First-principles data

SrHfO3 (perovskite, 8 f.u.) with 1 Ga-for-Hf and 1 Nb-for-Hf substitutions, space group P-1, lowest-energy configuration sampled, fully relaxed at zero pressure by r²SCAN+rVV10 (remark: not checked against measurements) -> mean bond distance around Sr 2.709 Å, shortest Sr bond length 2.493 Å, Sr-site ECoN 8.9, maximum strontium offset with respect to its site in the ideal structure 0.18 Å, mean bond distance around Hf 2.070 Å, shortest Hf bond length 2.053 Å
InGaZnO4 (amorphous, low density, 4.75 g/cm³), O atom (bonded to 2 In and 1 Ga; 2.76 Å from the defect) at an O vacancy holding one H (charge -1; as H on metal; the missing O was bonded to 1 In, 1 Ga and 1 Zn; nearest metals In at 2.0 Å, Zn at 2.0 Å, Ga at 2.0 Å, Ga at 3.0 Å and Zn at 3.7 Å) by r2SCAN (remark: such values missed their lab check; a learned potential made the glass; it may ionize in a larger cell; metals trap two of the electrons, and in HSE06 such forms are almost never as stable as charge +1) -> C_Q(¹⁷O) 4.68 MHz, EFG asymmetry parameter η 0.42
SiF3CH3 on the (110) surface of molybdenum by optB88-vdW//rev-vdW-DF2 (remark: the same calculation in rev-vdW-DF2 missed its lab check on binding energies) -> harmonic-oscillator adsorption free energy at 10 Pa, 200 °C 0.72 eV, harmonic-oscillator adsorption free energy at 10 Pa, 300 °C 0.94 eV, harmonic-oscillator adsorption free energy at 10 Pa, 400 °C 1.16 eV
3C-GaP, Ga vacancy defect (VGa), lowest formation energy configuration for each q by DD-r²SCAN (remark: not checked against measurements) -> lowest eigenvalue of the elastic dipole tensor in charge state -2, with the Fermi level at the VBM (positive for lattice expansion) -9.8 eV, second-largest principal value of the elastic dipole tensor Pij at q = -2 with the Fermi level at the valence band edge (positive sign for expansion) -3.5 eV, P_max(q = -2, EF = E_VBM), largest eigenvalue of the elastic dipole tensor (positive = expansion) -3.5 eV
gaseous Ru(guan)2, guan: N,N'-diisopropyl-2-dimethylamidoguanidinato by PBE0-D3(BJ) -> energy of the BS singlet above the triplet 55.6 kJ/mol
an isolated pair of neutral In and W atoms, lowest electronic state found, head-on collision, by centre-of-mass energy by scalar-relativistic MP2 (remark: not checked against measurements) -> minimum interatomic separation R_min in a collision at 300 eV 0.978 Å
Ir(111) slab with a p(2×2) array of O adatoms in threefold fcc positions (¼ monolayer), C atom (in C4H10Al; bonded to 3 H and C; one of 2 alike) of reacted AlEt3 (split into C4H10Al (on Ir and O) and C2H5 (on O)), surface coverage 0.98 nm⁻² by r²SCAN ΔSCF on r²SCAN+rVV10 geometries (remark: its lab check passed, but had no case like this; other products may be lower) -> Fermi-referenced C 1s XPS binding energy calibrated to a single measured peak 283.93 eV
Ga vacancy with added H near the interface of amorphous SiO2 on amorphous InGaZnO4 (model 2), 2.4 Å into the a-InGaZnO4 from interface 1 by HISS (remark: one site in one model; the defect moves or rebonds away from this site; includes a wider rearrangement of the stack; not checked against measurements) -> hydrogen binding energy (positive when bound, relative to the free atom) for a charge-conserving reaction at q = 0 4.48 eV, Eb(H) at EF = EC of a-InGaZnO4 (vs. free H atom, Eb > 0 means bound) 3.27 eV
MoSi2 [I4/mmm, no. 139], freestanding (101) thin film (t = 0.59 nm), 6 atomic planes, both sides ending in Si 0.99 Å above the adjacent Mo plane as cut, ordered O overlayer adsorbed on the upper side at 7.4 atoms nm⁻², current in the [010] direction at 300 K by r2SCAN (remark: not checked against measurements) -> width-normalized ballistic conductance 4.78 G₀/nm, specific ballistic conductance Gb/A 0.625 ×10¹⁵ S/m², bulk-normalized ballistic conductance per area 5.77, (σ/τ)/(σ/τ)_bulk at equal constant τ 2.84, fraction of the adsorbate-free film's ballistic conductance along the same lattice direction 0.960
gas-phase silylation TS for Nb(CH3)3Cl2 + SiH4 → Nb(SiH3)(CH3)2Cl2 + CH4, along the singlet reaction coordinate by ωB97X-D3(BJ) -> magnitude of the imaginary vibrational frequency 880 cm^-1, internuclear distance R(Nb–H) of the additional bond between the two reactant fragments 1.85 Å, Nb–H Mayer BO (additional inter-reactant bond) 0.30, overall charge on the first reactant's atoms by Hirshfeld (stockholder) partitioning -0.06 e
monoclinic HfO2 (P21/c) alloyed with Ti at 12.5% of the metal sites, epitaxially strained to the (111) plane of the polar phase at 0% biaxial strain, in its own lowest-energy orientation, single Hf28Ti4O64 SQS by LDA (remark: not checked against measurements) -> average clamped static dielectric constant 27.7, out-of-plane static dielectric constant at constant strain, long axis about 55° and twofold axis about 55° off the film normal, the normal lying in its acute angle 25.0, mean electronic dielectric constant 5.23, smallest eigenvalue of the static εr tensor at zero strain change 16.9, intermediate principal static dielectric constant (strain-clamped) 26.8, largest principal static dielectric constant at fixed strain 39.6
Cr-substituted polar orthorhombic HfO2 with Cr on 12.5% of cation sites and 3.12% of the O sites vacant to compensate it, 0 GPa, Hf28Cr4O62 quasirandom supercell, single configuration by HSE06 (remark: not checked against measurements) -> a-axis lattice constant 5.220 Å, b-axis lattice constant 5.006 Å, cell length c 5.059 Å
the aqueous cleavage of the Si-Si bond of Si(SiH3)2(OH)-SiH3 (a cluster model of silicon) by HF2⁻, 1 further explicit water, etchant at 1 mol/L, associative path by ωB97M-V/SMD//B3LYP-D4 (remark: this method missed its lab check; the change with temperature is unreliable; rough, as its top isn't a saddle; with so few waters the separated reactants lie too high, so the etchant seems too reactive) -> Gibbs energy of activation at 80 °C taken as the largest increase from the reactants or any preceding minimum 83.3 kJ/mol, base-10 logarithm of the per-bond Eyring rate in s⁻¹ at 80 °C and an etchant concentration of 1 mol L⁻¹ 0.5
O vacancy near the interface of orthorhombic Hf0.5Zr0.5O2(100) on amorphous SiO2, distance to interface 1 = 4.4 Å, in a-SiO2, Si coordination number 2 by r2SCAN (remark: one site in one model; a metastable level in HSE06; the same calculation in HSE06 missed its lab check) -> E(+1/0) − Ev, orthorhombic Hf0.5Zr0.5O2 3.43 eV
gaseous AuCl(C2H4), name: chloro(ethylene)gold by B2GP-PLYP-D3(BJ)//ωB97X-D3(BJ) (remark: not checked against measurements) -> vertical ionisation energy (VIE) 9.72 eV, adiabatic ionization potential 9.69 eV, vertical electron affinity 0.03 eV, adiabatic electron affinity (EA_a) 0.80 eV, VDE (anion) 2.18 eV
bare W(110) slab, reaction MoCl5 → MoCl4* + Cl* at a full inhibitor layer of 1-hexyne (bound by BuCCH → C6H9* + ½ H2; 5.4 per nm²), less one molecule per cell,, 1.48 nm² supercell, gas pressure 10 Pa by transition-state theory on r²SCAN+rVV10 (remark: not checked against measurements; an unconfirmed saddle; other bonds change too; the adsorbed precursor is ionized, so this holds only at about one per cell; the inhibitors move aside, over an unknown barrier; the top may be a constrained point on the way into the layer; with estimated vibrations) -> Arrhenius activation energy of the reaction from the adsorbed state at 400 °C 0.45 eV, log₁₀ of the Arrhenius prefactor for the surface reaction starting from the adsorbed state, in s⁻¹, at 400 °C 11.4, log10 of the rate constant from the adsorbed state in s⁻¹ at 400 °C 8.0, log10(forward TOF / s⁻¹) at 400 °C, without the back reaction 3.8